Computed values

Q: What does PET-OMat-S+D3(BJ) (machine-learned potential) give for Ca3S5Se3Zn5 (space group P3m1)?
A: The lowest zone-centre optic mode frequency (negative when imaginary) is -30.24 cm-1.

Q: What does SevenNet-0 (machine-learned potential) give for Cu2In2O3S (space group Cm)?
A: The lowest zone-centre optic mode frequency (negative when imaginary) is 64.79 cm-1.

Task: estimate the DFT-PBEsol result for H4La4S2SeTe (space group C2/m) ((010) biaxial strain, ε = +0.75%).
Answer: lowest zone-centre optic mode frequency (negative when imaginary) 81.14 cm-1, mean clamped-ion dielectric constant 8.509 and static refractive index n(0) averaged over directions 2.917

Task: estimate the DFT-PBEsol result for Mn2Ti (space group I4/mmm).
Answer: lowest zone-centre optic mode frequency (negative when imaginary) 201.1 cm-1

Task: estimate the SevenNet-0 (machine-learned potential) result for Ga3PAsSb (space group Cm).
Answer: lowest zone-centre optic mode frequency (negative when imaginary) 39.78 cm-1

Task: estimate the DFT-HSE06 result for Br5MoNa2O (space group I4mm) (remark: not the ground state).
Answer: lowest zone-centre optic mode frequency (negative when imaginary) -37.31 cm-1

Task: estimate the MACE-MPA-0 (machine-learned potential) result for GaMgPd2 (space group P63/mmc).
Answer: lowest zone-centre optic mode frequency (negative when imaginary) 52.31 cm-1

Task: estimate the DFT-PBEsol result for AsCa4OSb (space group I4mm).
Answer: lowest zone-centre optic mode frequency (negative when imaginary) 87.83 cm-1

Q: What does SevenNet-l3i5 (machine-learned potential) give for GaPdSr (space group P-6m2)?
A: The lowest zone-centre optic mode frequency (negative when imaginary) is 84.76 cm-1.

Q: What does DFT-r2SCAN give for K2LiNaSSe (space group Pmm2) ((100) biaxial strain, ε = -0.5%)?
A: The lowest zone-centre optic mode frequency (negative when imaginary) is 81.46 cm-1, the mean clamped-ion dielectric constant is 3.461 and the static refractive index n(0) averaged over directions is 1.860.

Task: estimate the PET-MAD-S 1.6 (machine-learned potential) result for antiferrodistortive strontium titanium oxide (applied [110]–[001] shear of +2.4%).
Answer: lowest zone-centre optic mode frequency (negative when imaginary) -93.22 cm-1

Task: estimate the optB86b-vdW result for AuCoPd2 (space group P4/mmm).
Answer: lowest zone-centre optic mode frequency (negative when imaginary) 81.47 cm-1

Q: What does PET-OMAD-S (machine-learned potential) give for CGaTa2 (space group R3m)?
A: The lowest zone-centre optic mode frequency (negative when imaginary) is 106.7 cm-1.

Q: What does DFT-PBEsol give for GaKS4Sn (space group I-4) (+1.5% biaxial strain parallel to (001), zero out-of-plane strain)?
A: The lowest zone-centre optic mode frequency (negative when imaginary) is 67.78 cm-1, the mean clamped-ion dielectric constant is 4.844, the static refractive index n(0) averaged over directions is 2.201 and the n_e − n_o is -0.057.

Task: estimate the DFT-PBEsol result for Ag2HgSiS4 (space group Pmn21).
Answer: lowest zone-centre optic mode frequency (negative when imaginary) 25.07 cm-1

Q: What does DFT-PBEsol give for AlPtTa (space group Imma)?
A: The lowest zone-centre optic mode frequency (negative when imaginary) is 57.28 cm-1.

Q: What does DFT-r2SCAN give for VB2 (space group R-3m) (on the lattice of WB2)?
A: The lowest zone-centre optic mode frequency (negative when imaginary) is 241.5 cm-1.

Q: What does DFT (LDA) give for AgCuSi (space group F-43m)?
A: The lowest zone-centre optic mode frequency (negative when imaginary) is 141.3 cm-1.

Task: estimate the r²SCAN+D3(BJ) result for K2S4SnSr (space group I-42m) ((001) biaxial strain, ε = -1.5%).
Answer: lowest zone-centre optic mode frequency (negative when imaginary) 73.85 cm-1, mean clamped-ion dielectric constant 4.391, static refractive index n(0) averaged over directions 2.095 and n_e − n_o 0.070

Q: What does SevenNet-0 (machine-learned potential) give for ZrMo2NbN4 (space group P4/mmm)?
A: The lowest zone-centre optic mode frequency (negative when imaginary) is -225.5 cm-1.

Task: estimate the MACE-MPA-0 (machine-learned potential) result for ordered Mg0.5Zn0.5La (space group Fm-3m).
Answer: lowest zone-centre optic mode frequency (negative when imaginary) 82.35 cm-1

Q: What does SevenNet-l3i5 (machine-learned potential) give for ordered PdIn0.5Al0.5 (space group P4/mmm)?
A: The lowest zone-centre optic mode frequency (negative when imaginary) is 67.50 cm-1.

Task: estimate the DFT-PBEsol result for AgCuCdSiTe4 (space group I-4).
Answer: lowest zone-centre optic mode frequency (negative when imaginary) 33.19 cm-1

Q: What does HSE12s give for CdLa3O (space group Pm-3m) (uniaxial strain ε = +1% along [110])?
A: The lowest zone-centre optic mode frequency (negative when imaginary) is 76.08 cm-1.

Q: What does DFT-PBEsol give for Al4AsP2Sb (space group I-42m)?
A: The lowest zone-centre optic mode frequency (negative when imaginary) is 99.69 cm-1.

Q: What does MACE-MPA-0 (machine-learned potential) give for OSe3Sr4 (space group Pmmm)?
A: The lowest zone-centre optic mode frequency (negative when imaginary) is -106.9 cm-1.

Task: estimate the DFT-PBEsol result for Mg4Zn3In (space group P4/mmm).
Answer: lowest zone-centre optic mode frequency (negative when imaginary) 77.35 cm-1

Q: What does SevenNet-l3i5 (machine-learned potential) give for Hf2N6Nb3Ta (space group R32)?
A: The lowest zone-centre optic mode frequency (negative when imaginary) is 80.69 cm-1.

Task: estimate the HSE12s result for As2CuIn3S2 (space group P-4m2).
Answer: lowest zone-centre optic mode frequency (negative when imaginary) 49.93 cm-1

Task: estimate the N12 result for CoW2 (space group I4/mcm).
Answer: lowest zone-centre optic mode frequency (negative when imaginary) 66.26 cm-1

Task: estimate the r²SCAN+rVV10 result for MoSSe (space group P21/m) (same cell size and shape as ZrSSe).
Answer: lowest zone-centre optic mode frequency (negative when imaginary) 55.56 cm-1

Task: estimate the DFT-HSE06 result for Al2PtSrZn (space group I4mm).
Answer: lowest zone-centre optic mode frequency (negative when imaginary) 87.40 cm-1